* ZnₓCd₁₋ₓTe (x = 0.0625)/Hg₀.₃₇₅Cd₀.₃₁₂₅Mg₀.₃₁₂₅Te heterostructure, (001) orientation, at the in-plane lattice constant of CdTe: HSE06 + SOC conduction band offset (second layer relative to the first layer) -0.196 eV, valence band offset (first layer relative to the second layer) 0.00798 eV, calculated energy gap of the first layer 1.27 eV, calculated energy gap of the second layer 1.08 eV
* Cs₂GeF₆ (110) covered by MnBi (101̄0): r2SCAN+rVV10 with HSE06 band edges (remark: this method failed a lab check: a barrier's change between two metals on one substrate) n-type Schottky barrier height 2.64 eV, p-type Schottky barrier height 6.16 eV
* CuGaS₂ (110) with an ErNiSb (110) overlayer: r2SCAN+rVV10 with HSE06 band edges (remark: 4f levels left out) valence band offset (film relative to the substrate) 0.918 eV, conduction band offset (film relative to the substrate) -0.868 eV
* CaMg₂Bi₂ (101̄1) covered by MnAl (201): r2SCAN+rVV10 (remark: this method failed a lab check: work of separation) work of interfacial separation 1.04 J m⁻²
* Hf₃Ta₂Ge₃ (hafnium tantalum germanide) [No. 193]: r2SCAN+rVV10 mass per unit volume 12.98 g cm⁻³, formation energy with respect to competing phases 16 meV atom⁻¹, E_coh per atom 6.81 eV per atom, electronic density of states at the Fermi level N(EF) 0.51 per eV per atom
* Ba₄As₂O (101) with a La₂O₂Te (101) overlayer: r2SCAN+rVV10 with HSE06 band edges valence band offset (film relative to the substrate) -0.703 eV, conduction band offset (film relative to the substrate) 0.781 eV
* Heusler MgNi₂Sn: r²SCAN magnetic moment per atom 0.00 Bohr magnetons per atom
* bcc W (110) covered by Nb₃Te (110): r2SCAN+rVV10 work of interfacial separation 4.77 J m⁻², minimum distance across the interface d_min 2.46 angstrom, contact potential difference Φ(film) − Φ(substrate) -1.39 eV
* SnSb₂Te₄ (0001) covered by TiN (100): r2SCAN+rVV10 (remark: this method failed a lab check: work of separation) work of interfacial separation 0.589 J m⁻²
* Ni (001)/LaGaO₃ (010) (orthorhombic perovskite structure) interface: r2SCAN+rVV10 separation between the metal and substrate slabs 1.56 angstrom
* Sb₂Te₃ (0001) covered by InN (0001)A: r2SCAN+rVV10 work of interfacial separation 1.09 J m⁻², minimum distance across the interface d_min 2.03 angstrom, interface dipole Δ -0.125 eV
* ZrCoBi (110) covered by ErMg (110): r2SCAN+rVV10 (remark: this method failed a lab check: work of separation) work of interfacial separation 2.35 J m⁻²